Sc₄SbTe₃ (P6₃/mmc) / Meep, on r2SCAN / wire-grid extinction ratio at 365 nm: 20.5 dB / wire-grid transmittance at 365 nm: 68 %
Zr₂GeAs₃ (P4̄m2) / DFT (r2SCAN) / logarithmic mean energy of the phonons that couple in r2SCAN: 15.3 meV / London penetration depth without defects in r2SCAN: 62 nm / coherence length without defects in r2SCAN: 483 nm / spread of the superconducting gap over the Fermi surface in r2SCAN: 36 % / product of λ and the phonons' mean square energy in r2SCAN: 179 meV²
ReOsC (P6₃mc) / rev-vdW-DF2 / volume: 12 Å³/atom
Ag₂BeSnS₄ (I4̄) / r2SCAN+rVV10 / bulk modulus: 69 GPa
Pr₂C₂H (C2/c) / DFT (r2SCAN) / phonon-limited resistivity at 300 K along the best direction in r2SCAN, with any correction for spin-orbit coupling: 53.84 μΩ cm
CaFe2O4-type SrSc₂O₄(100) surface / DFT (r2SCAN) / surface energy: 1.2 J/m2
Li₂CeAs₂ (P3̄m1) / DFT (r2SCAN) / density: 4.68 g/cm³ / energy above competing phases: 12 meV/atom / cohesive energy: 3.72 eV/atom
Si₂Se (Ama2) / HSE06 with spin-orbit coupling where it matters, over all directions / mean electron mass: 0.26 m_e
Sc₃Ni₄Ge₄(015) surface (Immm), no spin / r2SCAN+rVV10 / surface energy: 1.9 J/m2
isokite (CaMg(PO₄)F) / DFT (r2SCAN) / lattice thermal conductivity along a at 300 K by the Boltzmann equation in r2SCAN: 1.93 W/(m K) / lattice thermal conductivity along b at 300 K by the Boltzmann equation in r2SCAN: 2.07 W/(m K) / lattice thermal conductivity along c at 300 K by the Boltzmann equation in r2SCAN: 1.94 W/(m K) / free path beyond which half of the heat is carried at 300 K by the Boltzmann equation in r2SCAN: 1.7 nm / mean lattice thermal conductivity with one isotope of each element at 300 K by the Boltzmann equation in r2SCAN: 2.03 W/(m K) / share of the heat-carrying phonons' scattering that is by four-phonon collisions at 300 K by the Boltzmann equation in r2SCAN: 20.0 %
Ca₃Zn₂Ge₃ (Cmcm) / DFT (r2SCAN) / energy of formation: -0.6 eV/atom
Ca₃AgHf₃F₂₀ (P6₃/m), gap: HSE06, wavelength: 589, thickness: 500 / r2SCAN with independent particles and HSE06's gap, at 589 nm / refractive index at 589 nm, if that lies below the direct gap: 1.72 / birefringence at 589 nm, if that lies below the direct gap: 0.621